Simulation summary

Task: estimate the r²SCAN result for B on Si's site in Si2N2O (space group Cmc21) (charge -1).
Answer: Q_N (Bader, single atom at r = 3.3 Å from the defect centre) -2.31 e, Q_O (Bader, single atom at r = 3.4 Å from the defect centre) -1.64 e and Q_N (Bader, single atom at r = 3.4 Å from the defect centre) -2.31 e

Q: What does LC-ωPBE-D3(BJ)/SMD//B3LYP-D4 with no outer waters give for the aqueous conversion of [RuOF3(OH)(H2O)] (distorted octahedral, singlet) to [RuOF3(OH)(H2O)] (octahedral, triplet) (remark: not checked against measurements)?
A: The ΔG° at 25 °C is 7.5 kJ mol⁻¹.